First-principles data

Formula, Symmetry, System, Theory, Remark, Result
cubic ordered AlSb₀.₁₂₅As₀.₈₇₅, F4̄3m, "Zn at the Al position, an ordered alloy, on the 16e site with 3 As + 1 Sb neighbours at a mean 2.49 Å", DD-RSH-CAM, may be too deep; a less sure level; this method missed its lab check, transition level ε(0/-) measured from the VBM 0.50 eV; transition level ε(0/-) measured down from the CBM 1.29 eV
zincblende Si₀.₅Ge₀.₅, -, "Ge vacancy complexed with the H interstitial, an ordered alloy, net spin 0 μB at charge -1 and 1 μB at charge -2", DD-r2SCAN, the same atoms are lower as another defect; the spin is unsure, transition level ε(-/2-) measured from the VBM 0.93 eV; transition level ε(-/2-) measured down from the CBM 0.17 eV